Simulation summary

Q: What does r2SCAN meta-GGA give for SnInPd2 (P4/mmm)?
A: The min. optical phonon freq. at Γ (imag. as negative) is 29.88 cm⁻¹.

Task: estimate the SOGGA result for Co4RuFeSc2C2 (I4/mmm) (remark: doubtful: it includes the strain energy of another functional's geometry).
Answer: heat of formation -0.31 eV atom⁻¹

Q: What does vdW-DF-C09 give for Cu4AsN7 (R3)?
A: The electronic density of states near the Fermi level (within about 0.4 eV) is 0.285 states/eV per atom.

Task: estimate the GGA-PBEsol result for Ni7Rh3 (C2/m) ((100) in-plane biaxial strain of +2%).
Answer: a 12.75 Å, unit-cell parameter b 3.650 Å, cell length c 5.160 Å, density ρ 10.16 g/cm^3, mean nearest-neighbour distance 2.480 Å and shortest Rh–neighbor distance in the first coordination shell 2.485 Å

Q: What does HSE06 hybrid DFT give for BiPt2SbAs2 (P21)?
A: The electronic density of states near the Fermi level (within about 0.4 eV) is 0.101 states/eV per atom.

Q: What does optPBE-vdW give for Sn5GaMn6Zr (P-6m2)?
A: The net magnetization is 1.00 μ_B/atom.

Task: estimate the HSE06 hybrid DFT result for Pt5ScAs (P4/mmm).
Answer: bulk modulus B 213 GPa

Task: estimate the HSE12s result for Fe17La2 (R-3m).
Answer: calculated Eg 0.00 eV

Q: What does rSCAN give for NbSbO5 (P4/nmm) (on the lattice of NbVO5)?
A: The calculated smallest direct gap is 3.175 eV.

Q: What does GGA-PBEsol give for Ag3Pt5 (Amm2) ((001) in-plane biaxial strain of -0.5%)?
A: The electronic density of states near the Fermi level (within about 0.2 eV) is 0.791 states/eV per atom, the strain energy Es is 0.765 meV/atom and the average in-plane stress (tensile positive) is -1.641 GPa.

Task: estimate the GGA-PBEsol result for CaRb2Cl2Br2 (I4/mmm).
Answer: Debye temperature from elastic wave velocities 173.7 K

Q: What does PET-OMat-S (machine-learned potential) give for Al2Mn3Ge (Cmmm)?
A: The volume is 13.2 Å³ per atom.